When a neutral Al vacancy defect (Vac_Al) in tetragonal Sc-Rh-Ga-Al compound ScRhGaAl4 in P4/mmm (28-atom host supercell, chemical potentials taken from the elemental phases) is calculated with GGA-PBEsol, the E_f is 1.9 eV.